Crystal & Space group & Case & Method & Calculated smallest direct gap [eV] \\
\hline
monoclinic NaLiZnO2 & C2/m & (100) surface plane, 15.8 Å thin film & LDA & 1.814 \\